[HSE06] wurtzite gallium(III) nitride, defect pair of germanium substituting for gallium and a fluorine interstitial defect, charge +1, spin 1/2, about C1 symmetry, nucleus: F with 1 Ga at 1.87 Å, part of the defect, 2.15 Å from the atom with the most spin (remark: this charge is never the stable one; in a test radical the isotropic part was over 25% off the all-electron value): isotropic ¹⁹F hyperfine coupling a = 325 MHz, axial ¹⁹F hyperfine coupling b (A∥ = a + 2b) = 132 MHz
[DD-PBE0 on HSE06 geometries] baddeleyite-type hafnium dioxide, defect pair of niobium substituting for hafnium and a fluorine interstitial defect, charge -1, spin 1/2, about C1 symmetry, nucleus: F with 2 Hf at 2.14 to 2.25 Å, 4 O at 2.26 to 2.46 Å and 1 Nb at 2.50 Å, part of the defect, 2.5 Å from the atom with the most spin: isotropic ¹⁹F hyperfine coupling a = 5.13 MHz, axial ¹⁹F hyperfine coupling b (A∥ = a + 2b) = 5.24 MHz, net spin on the atom (in its Voronoi cell) = 0.011 electrons